Calculations on a surface Co atom (bonded to 9 Co, and to Cl of the adsorbate; 0.1 Å above the adsorbate-free surface's top heavy atom; one of 4 alike) beside intact adsorbed MoOCl4 on Co(0001) (clean surface) (coverage 1.19 per nm²) with RPBE ΔSCF on r2SCAN+rVV10 geometries (remark: its lab check passed, but had no case like this; its calibration, in a metal, may not carry over; at best metastable, as a reacted form is lower; about the mean of a spin-split line) yield a core-level Co 2p3/2 binding energy (from the Fermi level, calibrated to one measured line) of 778.08 eV.